{"formula": "hydroxylated m-ZrO₂(1̄11) slab carrying 4.5 bridging OH per nm²", "case": "tetrakis(dimethylamido)hafnium adsorbed on a full inhibitor layer of trimethoxy(propyl)silane (bound by Si(nPr)(OMe)3 + H* → SiC5H13O2* + CH4O; 2.3 per nm²), less one molecule per cell,, surface cell area 1.33 nm²", "xc": "rev-vdW-DF2//r2SCAN+rVV10", "remark": "not checked against measurements", "molecular adsorption energy (negative if bound) [eV]": -1.63}
{"formula": "bare Mo(110) surface", "case": "HfCl4 adsorbed on a full inhibitor layer of ethanol (bound by EtOH → C2H5O* + ½ H2; 5.9 per nm²), surface cell area 1.54 nm²", "xc": "rev-vdW-DF2//r2SCAN+rVV10", "remark": "not checked against measurements", "molecular adsorption energy (negative if bound) [eV]": -0.39}
{"formula": "amorphous HfO₂ with 6.7 OH/nm²", "case": "HfI4 adsorbed on a full inhibitor layer of butanethiol (bound by BuSH + OH* → C4H9S* + H2O; 3.3 per nm²), surface cell area 1.19 nm²", "xc": "rev-vdW-DF2//r2SCAN+rVV10", "remark": "not checked against measurements; includes a rearrangement of the surface; one patch of a glass that a learned potential made", "molecular adsorption energy (negative if bound) [eV]": -0.96}
{"formula": "bare Ru(0001) surface", "case": "TiBr4 adsorbed, surface cell area 1.01 nm²", "xc": "RPBE//r2SCAN+rVV10", "remark": "not checked against measurements; the adsorbed molecule has a nearly broken bond", "molecular adsorption energy (negative if bound) [eV]": -1.57}
{"formula": "amorphous Si₃N₄ with surface densities of 4.3 NH₂ and 4.3 NH per nm²", "case": "HfCl4 adsorbed on a full inhibitor layer of pivalic acid (bound by tBuCOOH + NH2* → C5H9O2* + NH3; 3.4 per nm²), surface cell area 1.16 nm²", "xc": "HSE06-D3(BJ)//r2SCAN+rVV10", "remark": "not checked against measurements; one patch of a glass that a learned potential made; the slab has a lower form", "molecular adsorption energy (negative if bound) [eV]": -0.45}
{"formula": "methylated amorphous SiO2 (a model of SiOCH), with 2.8 Si-CH3 and 1.4 OH per nm², carrying the product of O-H* + Ru(EtCp)2 → O-Ru(EtCp)* + EtCpH", "case": "H2 adsorbed, 1.45 nm² cell", "xc": "rev-vdW-DF2//r2SCAN+rVV10", "remark": "not checked against measurements; one patch of a glass that a learned potential made; the precursor's own reaction is doubtful; the slab may have a lower form", "molecular adsorption energy (negative if bound) [eV]": -0.43}
{"formula": "bare C54-TiSi2(001)", "case": "bis(acetylacetonato)dicarbonylruthenium adsorbed, 1.57 nm² cell", "xc": "rev-vdW-DF2//r2SCAN+rVV10", "remark": "not checked against measurements; a lower, reacted state exists; includes a rearrangement of the surface; the adsorbed molecule has a nearly broken bond; the slab has a lower form", "molecular adsorption energy (negative if bound) [eV]": -4.26}
{"formula": "bare W(110) surface", "case": "bis(ethylcyclopentadienyl)ruthenium adsorbed on a full inhibitor layer of acetylacetone (enol) (bound by Hacac → C5H7O2* + ½ H2; 2.7 per nm²), less one molecule per cell,, surface cell area 1.48 nm²", "xc": "r2SCAN+rVV10", "remark": "not checked against measurements", "molecular adsorption energy (negative if bound) [eV]": -1.58}
{"formula": "amorphous TiO₂ with 4.1 OH/nm²", "case": "pyridine adsorbed, surface cell area 1.46 nm²", "xc": "HSE06-D3(BJ)//r2SCAN+rVV10", "remark": "not checked against measurements; one patch of a glass that a learned potential made", "molecular adsorption energy (negative if bound) [eV]": -1.44}
{"formula": "bare Cu(111) surface", "case": "H2 adsorbed on a full inhibitor layer of ethanol (bound by EtOH → C2H5O* + ½ H2; 4.7 per nm²), surface cell area 1.48 nm²", "xc": "rev-vdW-DF2//r2SCAN+rVV10", "remark": "r2SCAN+rVV10 missed its lab check on layers' densities and losses", "molecular adsorption energy (negative if bound) [eV]": -0.04}
{"formula": "amorphous Al₂O₃ with 7.2 OH/nm²", "case": "MoO2Cl2 adsorbed on a full inhibitor layer of CF3C2H4SH (bound by CF3C2H4SH + OH* → C3H4SF3* + H2O; 2.7 per nm²), less one molecule per cell,, surface cell area 1.11 nm²", "xc": "optB88-vdW//r2SCAN+rVV10", "remark": "not checked against measurements; one patch of a glass that a learned potential made; the slab has a lower form", "molecular adsorption energy (negative if bound) [eV]": -1.40}
{"formula": "Cu₂O(100) model of the Cu native oxide, with 5.6 bridging OH sites per nm²", "case": "RuO4 adsorbed, surface cell area 1.43 nm²", "xc": "optB88-vdW//r2SCAN+rVV10", "remark": "not checked against measurements; an electron probably moves on adsorption; its electronic state is in doubt", "molecular adsorption energy (negative if bound) [eV]": -1.66}
{"formula": "amorphous Si₂N₂O functionalized with NH₂ at 1.7/nm², OH at 3.4/nm² and NH at 3.4/nm²", "case": "AsH3 adsorbed, surface cell area 1.18 nm²", "xc": "ωB97M-V//r2SCAN+rVV10", "remark": "not checked against measurements; one patch of a glass that a learned potential made; the slab has a lower form", "molecular adsorption energy (negative if bound) [eV]": -0.35}
{"formula": "model native oxide of Mo: a-MoO₃, 4.1 OH nm⁻²", "case": "(ethylcyclopentadienyl)(pyrrolyl)ruthenium adsorbed, surface cell area 1.46 nm²", "xc": "rev-vdW-DF2//r2SCAN+rVV10", "remark": "not checked against measurements; one patch of a glass that a learned potential made", "molecular adsorption energy (negative if bound) [eV]": -1.31}
{"formula": "bare (100) face of TiN", "case": "bis(tert-butylimido)bis(dimethylamido)molybdenum adsorbed, surface cell area 1.78 nm²", "xc": "RPBE//r2SCAN+rVV10", "remark": "not checked against measurements", "molecular adsorption energy (negative if bound) [eV]": 0.49}
{"formula": "AlN(0001), with NH2 on three in four of the top Al atoms and NH3 on the rest", "case": "methoxo(methyl)bis(methylcyclopentadienyl)hafnium adsorbed, 1.00 nm² cell", "xc": "rev-vdW-DF2//r2SCAN+rVV10", "remark": "not checked against measurements; the polar slab has an unscreened field", "molecular adsorption energy (negative if bound) [eV]": -0.72}
{"formula": "wurtzite CoO(0001) with 5.7 bridging OH per nm² (a model of native cobalt oxide)", "case": "MoO2Cl2 adsorbed on a full inhibitor layer of acetic acid (bound by AcOH + OH* → C2H3O2* + H2O; 5.7 per nm²), less one molecule per cell,, surface cell area 1.40 nm²", "xc": "rev-vdW-DF2//r2SCAN+rVV10", "remark": "not checked against measurements; includes a rearrangement of the surface; this method nearly closes the oxide's gap", "molecular adsorption energy (negative if bound) [eV]": -1.61}